tungsten monoboride (WB) [C2/c], lead at the tungsten position, site fraction 1/14 by LDA -> electronic DOS in a window of about ±0.4 eV centered on the Fermi energy 0.411 states/eV per atom